Computed values

- zinc-blende Ge0.5Si0.5, point defect Ce_Si: DD-RSH-CAM shortest Ce–Ge bond length, q = 0 2.80 Å, off-center distance of the Ce dopant, charge state 0 1.19 Å